Simulation summary

Formula	Symmetry	Case	Theory	Result
(100) NbAsP surface	#12	film thickness 15.8 Å	r²SCAN	density of electronic states g(E) within roughly 0.2 eV on either side of the Fermi level 0.171 states/eV per atom
(111) L12 MnNi$_3$ surface	#221	film thickness 4.0 Å	GGA-PBEsol	density of electronic states g(E) within roughly 0.2 eV on either side of the Fermi level 1.219 states/eV per atom; degree of spin polarisation around E$_F$ -43.38 %; maximum local spin moment 3.559 μB